epsilon-TiO, -2.4% biaxial strain in (10-10), no Poisson relaxation | r²SCAN | lowest zone-center optical phonon frequency (negative if imaginary): 264.6 1/cm